First-principles data

compound	symmetry	functional	bulk modulus B [GPa]
Cd2Mg5Te7	R3m	MACE-MPA-0 (machine-learned potential)	34